{"formula": "MoSi2 (C11b), (114)[1-10] symmetric tilt GB, Ti on Si site", "case": "solute on the Si site 1.6 Å away from the interface plane, boundary area of 0.81 nm² per solute atom", "xc": "r2SCAN", "remark": "not checked against measurements", "segregation energy from a substitutional site in bulk MoSi2 (negative if bound) [eV]": -0.29}
{"formula": "P substituting for Mo at the coincidence interface of tetragonal MoSi2(110) with N-terminated WC-type TaN(0001)", "case": "substituting on the most compressed Mo site, one solute atom per 0.71 nm², matched at 4:9 surface cells, rotated by 0.1°, TaN strained by 2.8% and 2.5%", "xc": "r2SCAN", "remark": "not checked against measurements; an idealized interface, with no sites tried inside the TaN", "segregation energy from a substitutional site in bulk MoSi2 (negative if bound) [eV]": -5.22}
{"formula": "P substituting for Mo at the coincidence interface of tetragonal MoSi2(110) with O-terminated α-quartz SiO2(0001)", "case": "substituting for Mo 0.5 Å from the interface plane, one solute atom per 1.59 nm², matched at 9:7 surface cells, rotated by 19°, SiO2 strained by 4.4% and 4%", "xc": "r2SCAN", "remark": "not checked against measurements; an idealized interface, with no sites tried inside the SiO2; the partner has distorted", "segregation energy from a substitutional site in bulk MoSi2 (negative if bound) [eV]": -5.77}
{"formula": "B on the Si site at the coincidence interface between the (110) face of tetragonal MoSi2 and two graphene layers", "case": "substitutional solute, most open Si site, 0.71 nm² of interface per solute atom, 4:13 commensurate surface cells, in-plane rotation 13.9°, graphene strained 2.1% and 1.8%", "xc": "r²SCAN+rVV10", "remark": "not checked against measurements; an idealized interface, with no sites tried inside the graphene; the solute relaxes over 1 Å off that site", "segregation energy from a substitutional site in bulk MoSi2 (negative if bound) [eV]": -0.15}
{"formula": "Cl substituting for Si at the coincidence interface of tetragonal MoSi2(110) with N-terminated wurtzite AlN(000-1)", "case": "on the most open Si position, 1 solute per 0.71 nm², 4:9 surface-cell ratio, 0.1° in-plane rotation, AlN under -2.8% and -3.1% strain", "xc": "r2SCAN", "remark": "not checked against measurements; an idealized interface, with no sites tried inside the AlN", "segregation energy from a substitutional site in bulk MoSi2 (negative if bound) [eV]": -2.51}
{"formula": "tetragonal MoSi2(110) ∥ TiN(001) coincidence interface with As on an Si site", "case": "on the most open Si position, 1 solute per 1.06 nm², 6:12 surface-cell ratio, 1.7° in-plane rotation, TiN under 2.7% and -3.8% strain", "xc": "r2SCAN", "remark": "not checked against measurements; an idealized interface, with no sites tried inside the TiN", "segregation energy from a substitutional site in bulk MoSi2 (negative if bound) [eV]": -0.69}